Simulation summary

When an O atom (bonded to 1 In and 3 Zn; 3.42 Å from the defect) at interstitial H (charge +1; as a hydroxyl; nearest metals Zn at 2.3 Å, Zn at 2.4 Å, Zn at 2.5 Å, Zn at 2.5 Å and Zn at 2.8 Å) in a-In-Zn-O (cation ratio In:Zn = 1:5) is calculated with HSE06 on r2SCAN geometries (remark: such values missed their lab check; a learned potential made the glass), the ¹⁷O NMR quadrupolar coupling parameter C_Q is 2.47 MHz.